ordered Ba<sub>2</sub>Zn<sub>0.25</sub>Hg<sub>0.75</sub>O<sub>3</sub> (space group P1, triclinic) / DFT (r2SCAN) / ΔH<sub>f</sub> -2.15 eV atom⁻¹
Pb<sub>3</sub>Sn<sub>3</sub>SSe<sub>5</sub> (space group P3m1, trigonal), neutral S<sub>i</sub> defect, 36-atom supercell / HISS / calculated maximum gap around the Fermi energy 0.803 eV / calculated E<sub>gap</sub> (HOMO-LUMO) 0.803 eV